Computed values

Formula; Symmetry; Method; Magnetization M [μB per atom]
Fe4Ni7Zn; P-1, triclinic; DFT-r2SCAN; 1.33